DFT results

orthorhombic FrRuS$_2$ [No. 71] by r2SCAN+rVV10 -> d$_{NN}$(Ru–S) 2.25 Å, d$_{NN}$(Fr–S) 3.50 Å